Calculations on a free-standing (001) film of 6 cation layers cut from monoclinic (P21/c) HfO2 (with 1 HF taken up on each face per 26 Å² cell) with HSE06 on r2SCAN+rVV10 geometries (remark: this method missed its lab check; sensitive to the arrangement of H; the k-mesh can miss a band edge) yield an E_vac − E_VBM(bulk) averaged over both surfaces of 8.62 eV.
With HSE06 on r2SCAN+rVV10 geometries, we obtain for an m-ZrO₂ (100) slab in vacuum (P21/c, 6 cation layers) (H₂O coverage of 2 per 28 Å² on each side) (remark: this method missed its lab check; sensitive to the arrangement of H; the k-mesh can miss a band edge) an E_vac − E_VBM(bulk) averaged over both surfaces of 7.54 eV.
With HSE06 on r2SCAN+rVV10 geometries, we obtain for a vacuum-separated Hf₀.₅Zr₀.₅O₂ (011) slab containing 6 cation planes and constructed from the non-centrosymmetric orthorhombic structure (space group Pca2_1) (polar along c, Hf and Zr ordered in alternate layers, positive face carrying 1 extra OH⁻ and negative face 1 extra H⁺ per 37 Å²) (remark: this method missed its lab check; sensitive to the arrangement of H; the k-mesh can miss a band edge) an ionisation energy I from bulk Ev at the surface with positive bound charge of 8.11 eV and an ionization energy from the bulk VBM at the negative polar surface of 6.86 eV.